First-principles data

Formula  Space group  Case  Method  Result
wurtzite AlN  P6_3mc  C(N)-Si(Al), charge +1, spin 1/2, about Cs symmetry, nucleus: Al with 4 N at 1.88 to 1.93 Å, 4.81 Å from the atom with the most spin  PBEsol on HSE06 geometries  quadrupole coupling eQVzz/h of ²⁷Al 4.36 MHz; net spin on the atom (in its Voronoi cell) 0.007 electrons
alpha-Al2O3  -  N(O)-Zn(Al), charge -1, spin 1/2, about C1 symmetry, nucleus: Al with 5 O at 1.89 to 1.95 Å and 1 N at 1.94 Å, 1.94 Å from the atom with the most spin  HSE  quadrupole coupling eQVzz/h of ²⁷Al -5.44 MHz; field-gradient asymmetry η 0.37; net spin on the atom (in its Voronoi cell) -0.001 electrons; net s spin on the atom (in its PAW sphere) -0.002 electrons; net p spin on the atom (in its PAW sphere) -0.003 electrons